{"formula": "NaCuThS3", "sg": "Cmcm", "xc": "r2SCAN", "volume [Å³ per atom]": 22.7}
{"formula": "Ti3Mn2RuSi3", "sg": "Amm2", "xc": "r2SCAN", "Drude plasma frequency [eV]": 2.55, "vF,rms [×10⁵ m/s]": 2.72, "product of resistivity and mean free path [×10⁻¹⁶ Ω m²]": 22.3, "lowest plasma frequency ωp [eV]": 0.74, "plasma frequency along the direction where it is highest [eV]": 3.91, "ρλ product along the best axis [×10⁻¹⁶ Ω m²]": 10.3}